{"compound": "Be₂Zn", "space_group": "Fd3̄m", "method": "DFT-PBE", "enthalpy of formation [eV atom⁻¹]": 0.06}
{"compound": "Ba₃Sc₂O₅I₂", "space_group": "I4/mmm", "method": "an optimally tuned hybrid (PBE-based)", "tuned amount of Fock exchange in the short range [%]": 49.8, "⟨r²⟩ − ⟨r⟩² of the Wannier function used for tuning [Å²]": 2.59}
{"compound": "IrAsSe", "space_group": "P213", "lab value": "IrAsSe (pyrite-type derivative): density = 10.97 g/cm³ (298 K, X-ray density)", "method": "r2SCAN+rVV10", "volumetric mass density [g/cm³]": 10.89, "energy relative to the most stable decomposition products [meV atom⁻¹]": 8, "energy of cohesion [eV atom⁻¹]": 5.07}
{"compound": "AcB₃O₆", "space_group": "C2/c", "method": "DFT-r2SCAN", "net magnetization [μ_B/atom]": 0.00}
{"compound": "SrPd₂Ge₂", "space_group": "I4/mmm", "system": "(001)-oriented surface", "method": "r2SCAN+rVV10", "γ_surf [J m⁻²]": 1.19}
{"compound": "Zr₂Rh", "space_group": "I4/mcm", "system": "(101)-oriented surface", "method": "DFT-PBE", "workfunction [eV]": 3.73}
{"compound": "Na₂ZrS₃", "space_group": "C2/m", "system": "Hᵢ", "method": "r2SCAN+rVV10, against HSE06's band edges", "H_i donor level below the CBM [eV]": 0.69, "acceptor level above the VBM [eV]": 1.99, "energy separation between the deepest defect level and the nearest band edge [eV]": 0.69}
{"compound": "Pd₂Pb₂Ge", "space_group": "Cmc2₁", "method": "r2SCAN+rVV10", "net magnetization [μ_B/atom]": 0.00}
{"compound": "vaterite-type YBO₃", "space_group": "C2/c", "method": "DFT-r2SCAN", "enthalpy of formation [eV atom⁻¹]": -3.38}
{"compound": "BaZn", "space_group": "Pm3̄m", "system": "(221)-oriented surface", "method": "DFT-PBE", "workfunction [eV]": 2.45}
{"compound": "Hf", "space_group": "P6/mmm", "system": "(10-11) surface", "lab value": "Hf (P63/mmc): work function = 3.53 eV (Richardson plot, bulk metal, thermionic emission)", "method": "DFT-r2SCAN", "workfunction [eV]": 3.95}
{"compound": "(Ga, Sn)-codoped Ge (N_Ga = 10^20 cm⁻³, N_Sn = 10^20.7 cm⁻³, T_growth = 900 °C)", "method": "r2SCAN", "log₁₀(p/cm⁻³)": 20.00, "acceptor level above the valence band maximum [eV]": 0.00847, "supersaturation Δμ [eV]": -0.213}